formula; case; method; remark; E_ads of the molecule (negative = bound) [eV]
disordered RuO2/Ru(0001) with 3.8 OH nm⁻², a stand-in for ruthenium's native oxide; "tetrakis(dimethylamido)hafnium adsorbed on a full inhibitor layer of aniline (bound by aniline + OH* → C6H6N* + H2O; 3.8 per nm²), lateral cell area: 1.57 nm²"; optB88-vdW//r²SCAN+rVV10; "not checked against measurements; its electronic state is in doubt; one patch of a glass that a learned potential made"; -0.91
wurtzite CoO(0001) with 5.7 bridging OH per nm² (a model of cobalt's native oxide); "tricarbonyl(trimethylenemethane)ruthenium adsorbed on a full inhibitor layer of butanethiol (bound by BuSH + OH* → C4H9S* + H2O; 5.7 per nm²), less one molecule per cell,, 1.40 nm² cell"; optB88-vdW//r²SCAN+rVV10; "not checked against measurements; this method nearly closes the oxide's gap"; -0.66